Computed values

LaRu₃Si₇ (R3̄c, no. 167) | DFT (r2SCAN) | electrons per atom (filled shells, La 5d): 2.4 | band centre from the Fermi level (filled shells, La 5d): -3.12 eV | electrons per atom (filled shells, La 4f): 0.2 | band centre from the Fermi level (filled shells, La 4f): -1.89 eV | electrons per atom (filled shells, Ru 4d): 7.5 | band centre from the Fermi level (filled shells, Ru 4d): -2.60 eV
GdMoO₅ (P2₁/c, no. 14) | DFT (r2SCAN) | mean spins with what they induce (Gd): 7 μB
C₉H₉BrCuN₅ (P1̄, no. 2) | r2SCAN+rVV10 | elastic constant (C24): -18.8 GPa | elastic constant (C25): 6.3 GPa | elastic constant (C26): -3.6 GPa | elastic constant (C34): -35.6 GPa | elastic constant (C35): 9.7 GPa | elastic constant (C36): -6.7 GPa
Nb₃CrMn₂ (P4/mmm, no. 123) | DFT (r2SCAN) | permittivity at 633 nm (ε1): 13 | permittivity at 633 nm (ε2): 36